crystal	space group	case	method	remark	result	expt.
Zr3SiO8	C2/m, no. 12	-	PBEsol	-	volume 11.4 Å³/atom	-
GeSi5	Pmma	at 1.5 GPa	PBE	-	longest distance from Ge to its first shell of neighbours 2.410 Å; change in volume -1.702 %	-
Cd4MnTe5	Imm2	-	MACE-MPA-0 (machine-learned potential)	-	shear modulus (Hill average) 12.64 GPa; Young's modulus (Hill average) 33.89 GPa; Poisson's ratio (Hill average) 0.340; longitudinal speed of sound in a polycrystal 3.149 km/s; transverse speed of sound in a polycrystal 1.549 km/s; elastic Debye temperature 156.8 K	-
In3GaSe2S2	P3m1	+4.5% biaxial strain in the (0001) plane, other dimensions held	LDA	doubtful: it includes the strain energy of another functional's geometry	energy relative to the unstrained cell 55.02 meV/atom	-
Ti2PdNiSi4	Pm, no. 6	pressure: 4.5 GPa	r2SCAN	-	volume 13.7 Å³/atom	-
PdTaNbS6	-	2D slab, uniaxial ε = +6% along the shortest lattice translation	SCAN	-	electron affinity 5.88 eV	-
Zn2SeTe	R3m	-	PBE0	-	computed band gap 2.17 eV	ZnSe0.5Te0.5 (alloy, F-43m): band gap 2.12 eV
ScInGa2O6	Cm	-1% biaxial strain in the (001) plane	LDA	-	mean electron mass 0.26 m_e	-